| Formula | Symmetry | Method | Result |
|---|---|---|---|
| In4Se3S | C2/m | LDA | hole effective mass (harmonic mean over directions) 0.118 m₀ |
| Mo4SSeTe6 | Pm | rev-vdW-DF2 | lattice parameter along the a axis 5.978 angstrom; unit-cell edge length b 3.457 angstrom; unit-cell edge length c 13.87 angstrom; β angle of the conventional unit cell 90.03 deg |